According to r²SCAN, cubic K2BiRuO6 (Fm-3m) has a spin polarization near the Fermi level of 86.61 %.
According to vdW-DF-cx, monoclinic MoBr3 (C2/m) has a total magnetic moment per atom of 0.00 μB per atom.
According to TASK, tetragonal K4OBrI (I4mm) has an electron effective mass of 0.47 m_e.
At the r²SCAN level, orthorhombic MgLuAlO4 (Imma) (+2% uniaxial strain along [010]) shows a softest optical mode frequency at q = 0 (negative if unstable) of 72.35 1/cm, an average high-frequency dielectric constant of 3.345 and a direction-averaged n(0) of 1.829.
According to PET-MAD-S 1.6 (machine-learned potential), brownmillerite Sr2In2O5 (Ima2) (+1.6% uniaxial strain along [100], other dimensions held) has an energy difference ΔE with respect to the unstrained lattice of 1.916 meV atom⁻¹ and an axial stress under uniaxial loading (tensile positive) of 2.437 GPa.
At the r²SCAN level, tetragonal CrMoNi10 (I4/mmm) (remark: doubtful) shows a DOS near E_F (about ±0.4 eV) of 1.100 states/eV per atom, a spin polarization near the Fermi level of -50.39 %, a max. Γ phonon freq. (computed cell) of 293.6 1/cm, a max. atomic spin moment m_s of 1.873 μB and a mixing energy relative to CrNi5 and MoNi5 in the P4/mmm structure of -17.35 meV atom⁻¹.
At the rev-vdW-DF2 level, cubic ordered LaSb0.75As0.25 (Pm-3m) (remark: doubtful: it includes the strain energy of another functional's geometry) shows a mixing energy relative to LaSb and LaAs in the Fm-3m structure of 35.52 meV atom⁻¹.
At the PBEsol level, tetragonal InAl2P2As (I-4m2) shows a hole conductivity effective mass (directional harmonic mean) of 0.243 m_e, a Hill shear modulus of 38.83 GPa, an E_VRH of 99.38 GPa, a single-crystal elastic constant C11 of 135.5 GPa and a single-crystal elastic constant C12 of 33.13 GPa.
According to WC, tetragonal Ta2AuSi (P4/mmm) has a calculated bandgap of 0.00 eV.
According to r²SCAN, hexagonal HfAuZn4 (P6/mmm) has a crystal density of 11.19 g cm⁻³, a mean nearest-neighbor separation of 2.618 Å, a unit cell dimension a of 4.300 Å, a lattice constant c of 5.902 Å and an avg. NN distance at the Hf site (14 neighbors) of 2.901 Å.
At the HSEsol level, Ni2As (Immm) shows a DOS near E_F (about ±0.2 eV) of 0.360 states/eV per atom and a mean carrier speed at the Fermi energy of 6.784 10⁵ m/s.
At the HSE06 level, HfMoC2 (P63/mmc) shows an enthalpy of formation of -0.65 eV/atom.
At the PBEsol level, monoclinic Ba2Cu2SSe2 (C2/m) (remark: doubtful) shows an electron effective mass of 0.32 m_e.
At the r²SCAN level, tetragonal Mg2IrSi2 (P4/mbm) shows a unit cell dimension a of 6.216 Å, a lattice constant c of 4.162 Å, a crystal density of 6.132 g cm⁻³ and a mean nearest-neighbor separation of 2.488 Å.
At the PET-OMat-S (machine-learned potential) level, monoclinic Li2CaBr4 (C2/m) shows an enthalpy of formation of -1.89 eV/atom.
At the HSE06 level, Ti3Pb (P63/mmc) shows a cell volume per atom of 18.2 A^3/atom.